Calculations on an O atom (neighbours Ga at 1.89 Å (which has 5 O), Zn at 2.02 Å (4 O), Zn at 2.06 Å (4 O), In at 2.20 Å (6 O)) in amorphous In-Ga-Zn oxide (In:Ga:Zn = 2:1:3) (defect-free, quenched sample 1, 1 eV broadening, energy scale calibrated to ZnO's measured peak) with LAK with a full core hole on r2SCAN geometries (remark: such values missed their lab check; a learned potential made the glass) yield an onset of the O K-edge absorption (where the cross-section reaches 0.25 Mb) of 532.17 eV, a centroid of the O K-edge absorption (over 528 to 548 eV) of 538.75 eV, a peak energy of the O K-edge absorption (1st of 2 peaks) of 534.4 eV and a peak energy of the O K-edge absorption (2nd of 2 peaks) of 539.2 eV.
Calculations on the band of the C-N stretch of NH bonded to C and two Mo (mixed with the bend of CH bonded to two C and two Mo; one mode per cell) at the reacting site after the step aniline → NHPh* + H* (aniline dissociates at a bond to H) on bare Mo(110) (1.1 nm² cell) with rev-vdW-DF2 (remark: the product may have lower forms) yield a mean length of the stretching bonds of 1.412 Å.
Calculations on an O atom (bonded to 2 In and 2 Ga; to 2 In and 1 Ga without the defect; 2.57 Å from the defect) at an O vacancy holding two H (charge 0; as two H on metals; the missing O was bonded to 1 In, 1 Ga and 1 Zn; nearest metals Ga at 1.7 Å, Zn at 2.0 Å, In at 2.6 Å, Zn at 3.0 Å and In at 3.6 Å) in a-InGaZnO₄ at a low density of 5.24 g/cm³ with r2SCAN (remark: such values missed their lab check; a learned potential made the glass; includes a lasting rearrangement of the glass) yield a quadrupole coupling C_Q of ¹⁷O of 3.92 MHz and a field-gradient asymmetry η of 0.58.
Calculations on silver substituting for gallium (Ag_Ga) in GaN (charge -1, spin 1/2, about C3v symmetry, nucleus: Ga with 4 N at 1.88 to 1.96 Å, 3.87 Å from the atom with the most spin, mean of 6 alike) with DD-PBE0 on HSE06 geometries yield a quadrupole coupling eQVzz/h of ⁶⁹Ga of -18.1 MHz and a net spin on the atom (in its Voronoi cell) of -0.001 electrons.
With r2SCAN ΔSCF, we obtain for an In atom (with a share of the trapped electrons; neighbours O at 2.07, 2.17, 2.21 and 2.23 Å; nearest metal Zn at 3.04 Å; 1.83 Å from the defect) at an O vacancy with one H 3.8 Å away (charge -1; as H on metal; the missing O was bonded to 1 Ga and 2 Zn; the metals nearest to the vacant site are In at 1.6 Å, In at 1.8 Å, Zn at 1.9 Å, Zn at 3.5 Å and In at 3.6 Å) in amorphous multicomponent oxide with In, Ga and Zn cations in a mole ratio of 5:1:3 (remark: not checked against measurements; a learned potential made the glass; it may ionize in a larger cell; metals trap two of the electrons, and in HSE06 such forms are almost never as stable as charge +1; without the cell's charged background, about 0.2 eV higher per unit of positive charge) a core-level In 3d binding-energy shift (relative to its element's mean in the defect-free film) of -0.55 eV.
Calculations on a defect pair of carbon substituting for oxygen and the oxygen vacancy (C_O–V_O) in sapphire (Al₂O₃) (charge -1, C1 symmetry, local vibrational mode: the 2nd highest of 2) with r2SCAN (remark: may lie within the host's longitudinal optical band) yield a share of the mode's kinetic energy (on the defect's C) of 0.68, a share of the mode's kinetic energy (on an Al 1.88 Å from the defect's C) of 0.10, a share of the mode's kinetic energy (on an Al 1.91 Å from the defect's C) of 0.03 and an angle of the motion from the c axis (for the defect's C) of 61 degrees.
Calculations on a Ga atom (neighbours O at 1.81, 1.82, 1.84 and 1.92 Å; nearest metal Ga at 2.95 Å; 2.69 Å from the defect) at an O vacancy with two H 3.8 and 4.0 Å away (charge +1; as unbonded H and H on metal; the missing O was bonded to 3 Ga; the metals nearest to the vacant site are Ga at 1.7 Å, Ga at 2.1 Å, Ga at 2.5 Å, Ga at 3.0 Å and Ga at 3.4 Å) in amorphous ternary oxide containing gallium and zinc in a mole ratio of 5 to 1 with LAK on r2SCAN geometries (remark: a learned potential made the glass; this form is never the stable one in HSE06) yield a net s spin on the atom (in its PAW sphere) of -0.002 electrons, a net p spin on the atom (in its PAW sphere) of -0.004 electrons and a net d spin on the atom (in its PAW sphere) of -0.001 electrons.
Calculations on magnesium- and molybdenum-codoped wurtzite GaN, with 12.5% and 4.17% of cation sites occupied, respectively (fully relaxed, one Ga₄₀Mg₆Mo₂N₄₈ SQS, uniform switching through the layered hexagonal (P6_3/mmc) structure) with HSE06 on r2SCAN+rVV10 geometries (remark: not checked against measurements) yield a switching barrier of 336.5 meV per formula unit.
With r2SCAN+rVV10, we obtain for (001)-oriented polar orthorhombic ZrO₂ (space group Pca2_1) between short-circuited (110)-oriented molybdenum electrodes (thickness 8 cation planes, bcc Mo matched in-plane to the film, ideal abrupt single-domain model, P measured from the cubic fluorite reference, per outermost cation at the top interface 1/2 O taken out and 1/2 F put in, P directed at the top interface) (remark: not checked against measurements; includes any change in the interface's reconstruction) an energy change from the stoichiometric interface (relative to O2 and F2 at 0 K, uncorrected) of 0.03 eV per O replaced.
With r2SCAN+rVV10, we obtain for the etch step *MgCl + HCl(g) → *MgCl-Cl + H (on 1 O) (HCl splitting its H-Cl bond; once the site has reacted with 1 HCl) on bare (100) surface of MgO (computational cell spanning 1.41 nm² in the surface plane) (remark: not checked against measurements; other bonds change too) a reaction energy (from the separated reactants to the product) of -0.99 eV.
Calculations on gaseous Mo(NtBu)(OH) (name: (tert-butylimido)(hydroxo)molybdenum) with G0W0@ωB97X-D3(BJ)//ωB97X-D3(BJ) (remark: not checked against measurements) yield a binding energy of occupied level 1 (counted from the highest, with levels of like energy grouped) of 7.7 eV, a binding energy of occupied level 2 (counted from the highest, with levels of like energy grouped) of 8.5 eV, a binding energy of occupied level 3 (counted from the highest, with levels of like energy grouped) of 9.5 eV, a binding energy of occupied level 4 (counted from the highest, with levels of like energy grouped) of 9.7 eV, a binding energy of occupied level 5 (counted from the highest, with levels of like energy grouped) of 11.7 eV and a binding energy of occupied level 6 (counted from the highest, with levels of like energy grouped) of 11.9 eV.
Calculations on an O vacancy near the interface of orthorhombic Hf₀.₅Zr₀.₅O₂(100) on amorphous SiO₂ (1.9 angstroms inside the SiO₂ (amorphous) from interface 1) with HISS (remark: one site in one model; the defect moves or rebonds away from this site; a nearby site is lower; a lower state of another sort isn't counted; the same calculation in HSE06 missed its lab check) yield a transition level above valence band of orthorhombic Hf0.5Zr0.5O2 (+2/0) of 3.02 eV.
Calculations on dissociation of adsorbed cyclo[CH₂CH₂CH₂CH₂CH₂CH₂CH₂CH₂] into cyclo[CH₂CH₂CH₂CH₂CH₂CH₂CH₂CH]* and H* on Pt(111) with r2SCAN+rVV10//rev-vdW-DF2 (remark: the same calculation in rev-vdW-DF2 missed its lab check) yield an activation barrier from the adsorbed reactant of 0.63 eV and an energy of the transition state relative to the gas-phase reactant of -0.45 eV.
With HSE06 on r2SCAN+rVV10 geometries, we obtain for wurtzite ZnO with Be on 8.33% of the cation sites ((0001) film at -2% biaxial strain, one quasi-random Zn44Be4O48 cell, lowest unconstrained path found for polarization reversal in 48 formula units) (remark: not checked against measurements) a switching barrier of 57.0 meV per formula unit.
With rev-vdW-DF2, we obtain for inward migration of F at Si-terminated C49-TiSi₂(021) (axes a < c < b, 1.2 F atoms/nm², from its most stable site on the surface to that up to 2.37 Å deep) (remark: not checked against measurements; the real surface would probably be partly covered by its own adatoms) an overall barrier (without zero-point energy) of 3.21 eV, a zero-point correction to the barrier of -0.01 eV and a rate prefactor (300 °C) of 3.4e+12 s⁻¹.
With r2SCAN, we obtain for an O atom (bonded to 2 In and 2 Zn; 2.53 Å from the defect) at an O vacancy holding one H (charge -1; as H on metal; the missing O was bonded to 1 In and 3 Zn; nearest metals In at 1.5 Å, Zn at 1.8 Å, Zn at 1.9 Å, Zn at 2.2 Å and In at 3.3 Å) in amorphous ternary oxide containing indium and zinc in a mole ratio of 1 to 3 (remark: such values missed their lab check; a learned potential made the glass; it may ionize in a larger cell; metals trap two of the electrons, and in HSE06 such forms are almost never as stable as charge +1) a quadrupole coupling C_Q of ¹⁷O of -2.01 MHz and a field-gradient asymmetry η of 0.43.
Calculations on a single adatom of Zn at a step of type A (square microfacet) on Hf(0001) with transition-state theory on PBEsol (remark: the same calculation in r2SCAN+rVV10 missed its lab check on barriers; the prefactor is assumed, and may be tenfold off) yield a rate per path of descending the step by exchange (25 °C) of 3.4 s⁻¹, a rate per path of descending the step by exchange (100 °C) of 810 s⁻¹, a rate per path of descending the step by exchange (250 °C) of 410000 s⁻¹ and a rate per path of descending the step by exchange (400 °C) of 1.3e+07 s⁻¹.
With HISS, we obtain for an O vacancy near the interface of HfO2/SiO2 on Si(001) (model 2) (3.1 Å into the amorphous HfO2 from interface 3, the second interface of SiO2 with HfO2, at a site bonded to 3 Hf, Fermi level at the VBM of Si, against O2 molecules) (remark: one site in one model; not converged with the cell's size; not checked against measurements) a formation energy (charge +1) of 5.02 eV.
With r2SCAN+rVV10//rev-vdW-DF2, we obtain for atomic Al on Rh(100) (remark: the same calculation in rev-vdW-DF2 missed its lab check) a formation energy (against Al(s)) of -1.83 eV.
With harmonic transition-state theory on optB88-vdW//rev-vdW-DF2, we obtain for H transfer to the surface (Si₃H₈* → SiH₃SiH₂SiH₂* + H*) on the Si-terminated NbSi₂(101̄2) slab with a preadsorbed F layer of 16.3 atoms nm⁻² (1.53 nm² of surface per periodic cell) (remark: the same calculation in rev-vdW-DF2 missed its lab check on clean surfaces' barriers; the layer has a lower arrangement that the search missed; the barrier may be far too high, as the path may not begin at the reactant's lowest pose; the surface itself rearranges; counts from the reactant's rearranged layer; the top may be too high, as its layer is in a higher form than the reactant's; may include a further rebuilding of the surface) a log10 of the reaction probability per collision from the gas (300 °C, if the layer doesn't block it) of -17.5.
Calculations on a Ga atom (bonded to 5 O; 2.85 Å from the defect) at interstitial H (charge -1; as a hydroxyl; nearest metals Ga at 2.4 Å, Ga at 2.4 Å, Ga at 2.6 Å, Ga at 2.6 Å and Ga at 2.6 Å) in amorphous Ga₂O₃ with LAK on r2SCAN geometries (remark: such values missed their lab check; a learned potential made the glass; metals trap two of the electrons; includes a lasting rearrangement of the glass; the sign means little, as η is near 1) yield a quadrupole coupling C_Q of ⁷¹Ga of 8.4 MHz.
With rev-vdW-DF2//r2SCAN+rVV10, we obtain for the reaction O-Si(NCO)3* + NH3 → O-Si(NCO)2(NH2)* + HNCO (co-reactant's ligand exchange; following O-H* + Si(NCO)4 → O-Si(NCO)3* + HNCO; the grafted Si is bonded to one O of the surface) on SiO₂(101) (α-cristobalite, 4.9 single silanols/nm²) (calculated in a cell of 1.63 square nanometers) (remark: not checked against measurements; other bonds change too; the reference surface relaxed to a lower form) a reaction energy (from the separated reactants to the separated products) of 0.32 eV, a reaction energy (from the separated reactants to the adsorbed products, before desorption) of -0.30 eV and a desorption energy of the gaseous product of 0.62 eV.
Calculations on the reaction La-O + CH3OH → La-OCH3 + H-O of one molecule with one La-O bond in amorphous LaAlO3 (at one 2.79 Å bond picked for a low transition state, with the attacked La bonded to 6 O, and the leaving O to 4 La at angles of 87°, 127° and 130° to the bond, in the product) with r2SCAN+rVV10 (remark: a learned potential made the glass; other bonds change too; the molecule falls apart with no barrier; the attacked bond doesn't fully break) yield a Bader charge of the attacked La of 2.12 e, a Bader charge of the leaving O of -1.38 e, a Bader charge of the molecule's O of -1.35 e and a Bader charge of the transferred H of 0.62 e.
Calculations on an In atom (bonded to 6 O; 3.24 Å from the defect) at interstitial H (charge -1; as H on metal; nearest metals Ga at 1.5 Å, Ga at 2.5 Å, Ga at 2.7 Å, In at 2.9 Å and In at 3.2 Å) in amorphous In-Ga-Zn oxide (In:Ga:Zn = 2:3:1) with r2SCAN (remark: such values missed their lab check, which had only other elements; a learned potential made the glass; usually not the lowest form at this charge; the sign means little, as η is near 1) yield a quadrupole coupling C_Q of ¹¹⁵In of -115 MHz and a field-gradient asymmetry η of 0.95.